formula  symmetry  case  functional  remark  result
monoclinic MgY4Se7  Cm, no. 8  +2% uniaxial deformation along [010]  GGA-PBEsol  -  lattice constant a 12.93 Å; lattice constant b 3.998 Å; lattice constant c 11.81 Å; density 5.262 g/cm³; mean distance to the nearest neighbour 2.766 Å; shortest distance from Mg to its first shell of neighbours 2.657 Å
tetragonal aluminum sulfide  I41md, no. 109  -  r²SCAN  doubtful: two programs disagree under PBEsol  volume 24.0 Å³/atom
hexagonal Zr4RuAlC2  P-6m2, no. 187  -  r²SCAN  -  lattice constant a 3.282 Å; lattice constant c 14.13 Å; density 6.514 g/cm³; mean distance to the nearest neighbour 2.451 Å
HfZrN2O  I4mm  +1.5% uniaxial strain along [110]  BEEF-vdW  -  volume 17.9 Å³/atom